DFT results

compound & system & theory & remark & C_Q(⁷¹Ga) [MHz] & EFG asymmetry parameter η \\
\hline
amorphous InGaZnO4 of low density (5.53 g/cm³) & Ga atom (bonded to 3 O and 1 H; to 4 O without the defect; 1.67 Å from the defect) at an O vacancy holding one H (charge +1; as H on metal; the missing O was bonded to 1 Ga and 2 Zn; nearest metals Ga at 1.7 Å, Zn at 2.0 Å, Ga at 3.0 Å, Zn at 3.1 Å and Ga at 3.7 Å) & r2SCAN meta-GGA & such values missed their lab check; a learned potential made the glass; the sign means little, as η is near 1 & 14.5 & 0.90 \\